Computed values

| compound | system | theory | remark | vertical level above valence band of amorphous ZrO2 (charge 0 to +1) [eV] | relaxation energy after the vertical transition (charge 0 to +1) [eV] | mass-weighted displacement ΔQ between the charge states (+1/0) [amu^½ Å] |
|---|---|---|---|---|---|---|
| missing O atom near the interface of amorphous ZrO2 with amorphous Al2O3 | 4.1 Å into the amorphous Al2O3 from interface 1, at a site bonded to 3 Al | HSE | one site in one model; includes a wider rearrangement of the stack; not converged with the cell's size; this method missed its lab check; includes rebonding | 2.32 | 2.01 | 7.8 |